At the r2SCAN meta-GGA level, Mg4AlSn (P4/mmm) shows an average volume per atom of 25 Å^3/atom.
According to r2SCAN meta-GGA, LaAg2Zn2 (I4/mmm) has a unit cell dimension a of 4.331 angstrom, a c of 11.09 angstrom, a crystal density of 7.745 g/cm^3, a mean NN distance of 2.724 angstrom and a closest atom–atom distance of 2.510 angstrom.
At the DFT-LDA level, the (100) surface of RbCl2 (I4/mmm) (9.0 Å film) shows an electron affinity χ of 3.8 eV.
At the HSE06 hybrid DFT level, Mo_Si (site 5 of 5) in 15R-SiC (R3m) (dopant: Mo, 5%) (remark: doubtful) shows a calculated maximum bandgap in the neighbourhood of the Fermi energy of 0.965 eV. Measurements on undoped SiC (15R, R3m) find a band gap of 3.02 eV (0 K, indirect).
According to GGA-PBEsol, the (001) surface of MgZrRh (Pnma) (t_film = 12.2 Å) has a density of states within about 0.2 eV of the Fermi energy of 0.713 states/eV per atom.
According to DFT-LDA, Al_In in InBi (P4/nmm) (1 out of 16) (remark: doubtful: it includes the strain energy of another functional's geometry) has a ΔE_sub of 0.3 eV.
At the r2SCAN meta-GGA level, IrO2 (Pa-3) shows a density of states within about 0.4 eV of the Fermi energy of 0.612 states/eV per atom.
At the GGA-PBEsol level, the (100) surface of PtPd8Zn2 (C2/m) (6.7 Å film) shows a density of states within about 0.2 eV of the Fermi energy of 1.167 states/eV per atom.
According to WC, the (11-20) surface of W2MoCrN4 (P-6m2) (t_film = 5.6 Å) (remark: doubtful: it includes the strain energy of another functional's geometry) has a surface energy σ of 2.6 J/m^2.
According to GGA-PBEsol, the (001) surface of ZrNi4P2 (P42/mnm) (t_film = 7.1 Å) has a density of states within about 0.2 eV of the Fermi energy of 0.766 states/eV per atom.
At the mBEEF level, Zr2Ni3Ir (R-3m) shows a ΔE_f of -0.6 eV atom⁻¹.
According to r2SCAN+D3(BJ), Hf3VS4Se4 (Pm) has a mean interlayer distance of 5.923 angstrom.
According to PET-OMat-S (machine-learned potential), ScZrCoGe2 (C2/m) has a Hill-averaged shear modulus G_H of 68.55 GPa, a Hill Young's modulus E_H of 173.7 GPa and a Poisson's ratio (Hill) of 0.267.
At the BEEF-vdW level, Ba2Ag2Al2GaSn3 (C2) (remark: doubtful: it includes the strain energy of another functional's geometry) shows a BaAgAlGa2–BaAgAlSn2 mixing energy (Imm2 endmembers as reference) of -8.085 meV atom⁻¹.
According to GGA-PBEsol, La2PdAu3Ge4 (P-4m2) has a density of states within about 0.4 eV of the Fermi energy of 0.439 states/eV per atom.
At the HSE06 hybrid DFT level, Au5AgGa (P4/mmm) shows a density of states within about 0.4 eV of the Fermi energy of 0.249 states/eV per atom.
At the OFR2 level, Hf3Ti2Pt3 (P63/mcm) shows a density of states within about 0.4 eV of the Fermi energy of 0.874 states/eV per atom.
According to r2SCAN meta-GGA, Re_W (site 3 of 3) in Ta6W5Al (C2/m) (1 out of 10) has a density of states within about 0.4 eV of the Fermi energy of 0.596 states/eV per atom.
At the HSE12 level, the (110) surface of PtNiZn3 (C2/c) (t_film = 8.2 Å) shows a work function of 4.4 eV.
At the DFT-LDA level, Pb_Sn (next to 4 Sn and 2 Te) in Sn3Te (P4/mmm) (1 out of 24) (remark: doubtful: it includes the strain energy of another functional's geometry) shows a ΔE_sub of 0.0 eV.
At the HSE06 hybrid DFT level, a neutral Ge vacancy (site 2 of 3) in Ge3Si (Pmc21) (32-atom cell, Ge-rich) (remark: doubtful: it includes the strain energy of another functional's geometry) shows an E_form of 3.3 eV.
At the r2SCAN+D3(BJ) level, TaW2S4Se2 (Cm) shows a ΔE_f of -1.0 eV atom⁻¹.
According to HSE06 hybrid DFT, neutral v_O (3-fold site) in Hg2WO4 (C2/c) (28-atom host supercell, chemical potentials taken from the elemental phases) (remark: doubtful: it includes the strain energy of another functional's geometry) has an E_form of 3.0 eV.
At the BEEF-vdW level, MgZn3V2O8 (R-3m) (remark: doubtful: it includes the strain energy of another functional's geometry) shows a ΔE_f of -2.0 eV atom⁻¹.
According to r2SCAN+SOC, neutral As_P in Y4AsP2 (P21/m) (28-atom host supercell, chemical potentials taken from the elemental phases) (remark: doubtful: it includes the strain energy of another functional's geometry) has an E_form of 0.2 eV.
According to SOGGA11, F substituting for O (next to 4 V) in V2Si2O7 (Fd-3m) (1 in 28) has a calculated maximum bandgap in the neighbourhood of the Fermi energy of 0.568 eV and a calculated gap between the highest occupied and lowest unoccupied levels of 0.000 eV.
At the GGA-PBEsol level, Ho2CP2O2 (C2/m) shows a density of states within about 0.4 eV of the Fermi energy of 1.315 states/eV per atom, a spin polarization near E_F of -86.60 % and a largest local magnetic moment (spin contribution) of 3.720 μ_B.
At the r2SCAN meta-GGA level, neutral v_Ru (site 1 of 2) in Sr2Ru3O8 (C2/m) (supercell size: 26 atoms) shows a density of states within about 0.4 eV of the Fermi energy of 0.343 states/eV per atom, a spin polarization near E_F of 31.32 %, a total magnetization of the cell of 8.001 μ_B and a largest local magnetic moment (spin contribution) of 1.744 μ_B.
According to PBEsol+SOC, the (010) surface of GdSeO3Cl (Pnma) (3.5 Å film) has a net spin moment of 1.2 μB per atom.
According to MS-PBEl, the (010) surface of Sc3As2S (Immm) (t_film = 5.3 Å) (remark: doubtful: it includes the strain energy of another functional's geometry) has a surface energy σ of 0.6 J/m^2.
According to HSE06 hybrid DFT, Pt12Si3Ge (P-42m) has a ΔE_f of -0.6 eV atom⁻¹.
At the GGA-PBEsol level, neutral Ba_i in BaRhBiO6 (P312) (supercell size: 27 atoms) shows a calculated maximum bandgap in the neighbourhood of the Fermi energy of 0.563 eV and a calculated gap between the highest occupied and lowest unoccupied levels of 0.000 eV.